Simulation summary

the first-order saddle point for OH⁻-induced cleavage of the Hf-O bond of Hf(OH)<sub>3</sub>-OHf(OH)<sub>3</sub> (HfO<sub>2</sub> cluster), in water (4 further explicit waters, etchant at 1 mol/L, hydrolysis; at this point: Hf-O breaks) was studied in ωB97M-V/SMD//B3LYP-D4, where its WBI of the Hf–O bond to the leaving group equals 0.11. Within PBEsol on HSE06 geometries, the Sn<sub>Hf</sub>–C<sub>O</sub> pair in monoclinic HfO<sub>2</sub> (charge +1, spin 1/2, on the O site with 3 Hf at a mean 2.08 Å, about C1 symmetry, nucleus: O with 2 Hf at 1.99 to 2.10 Å and 1 Sn at 2.06 Å, 2.8 Å from the atom with the most spin) (remark: this charge is never the stable one) is found to have a ¹⁷O isotropic hyperfine coupling constant of -6.05 MHz, a ¹⁷O dipolar hyperfine coupling T (A∥ = a<sub>iso</sub> + 2T) of -3.83 MHz, a ¹⁷O quadrupole coupling constant of -1.49 MHz and a ∫(ρ↑ − ρ↓) dV over the atom's Voronoi cell of 0.023 electrons. Within r2SCAN molecular dynamics, the recoil ejection of SiH from the surface of H-terminated Si<sub>0.5</sub>Ge<sub>0.5</sub>(100)-(2×1), one H per dimer atom, with added O at 3.3 nm⁻² (SiH launched outward along the surface normal with 15.58 eV, all its atoms moving at one velocity, 1 Si-Ge and 2 Si-O surface bonds, Si 1.36 Å below the highest atom, 1.22 nm² cell at 0 K, single run) is found to have an upward displacement of the SiH after 5.35 fs of 0.53 Å, an upward displacement of the SiH after 11.46 fs of 1.06 Å, an upward displacement of the SiH after 17.97 fs of 1.53 Å, an upward displacement of the SiH after 26.84 fs of 2.04 Å, an upward displacement of the SiH after 37.93 fs of 2.56 Å and an upward displacement of the SiH after 49.78 fs of 3.01 Å. an isolated Mn adatom on Rh(111) under 3% biaxial tensile strain was studied in GGA-PBEsol, where its closest Rh separation at the energetically most favourable adsorption site equals 2.43 Å, its h<sub>ad</sub> at the global-minimum site (zero at the clean surface's outermost atom) equals 1.76 Å, its Bader charge at the preferred adsorption site equals 0.61 e, its absolute Hirshfeld spin moment of the adatom at its most stable site equals 4.10 Bohr magnetons and its hcp-site energy referenced to the fcc site equals -0.099 eV. Within transition-state theory with Eckart tunneling on PBE0-D3(BJ)//ωB97X-D3(BJ), the gas-phase protolysis In(CH3)2(NH2) + NH3 → In(CH3)(NH2)2 + CH4 (remark: the same calculation in ωB97M-V missed its lab check on rates) is found to have a log10 rate constant (cm3 molecule-1 s-1, 100 °C, high-P limit) of -24.5, a log10 rate constant (cm3 molecule-1 s-1, 200 °C, high-P limit) of -22.4, a log10 rate constant (cm3 molecule-1 s-1, 300 °C, high-P limit) of -20.9 and a log10 rate constant (cm3 molecule-1 s-1, 400 °C, high-P limit) of -19.7. Within PBEsol on r2SCAN geometries, interstitial Ti in VN (P-6m2) (remark: not checked against measurements; it pushes an atom of V off its site) is found to have a solution energy of Ti relative to bulk Ti of 9.00 eV. Ni(dmap)2 adsorbed on Al-terminated NiAl(100) (dmap: 1-dimethylamino-2-propoxide) was studied in r2SCAN+rVV10//rev-vdW-DF2 (remark: the same calculation in rev-vdW-DF2 missed its lab check; a bond is so stretched that an adsorbate may be little more than its pieces), where its surface binding energy of the adsorbate, E<sub>b</sub> (negative if bound) equals -5.92 eV and its formation energy relative to Ni(s), CH<sub>4</sub>(g), H<sub>2</sub>O(g), NH<sub>3</sub>(g) and H<sub>2</sub>(g) equals 4.90 eV. An O atom (bonded to 3 Hf at 2.01 to 2.07 Å; 2.4 Å from the defect's centre; 1.2 Å into the amorphous HfO2 from the SiO2/HfO2 interface nearest the channel's lower face) at interstitial H (charge -1; 0.3 Å into the amorphous HfO2 from the SiO2/HfO2 interface nearest the channel's lower face) in a stack of HfO<sub>2</sub>/SiO<sub>2</sub>/(110) Si heterostructure was studied in HSE06 ΔSCF (remark: atoms' shifts narrowly missed their lab check; one small model of the interface; includes this model's interface dipole), where its O 1s core-level shift (CLS) referenced to the mean binding energy within the a-SiO<sub>2</sub> on the channel's upper side in the absence of the defect equals -1.95 eV.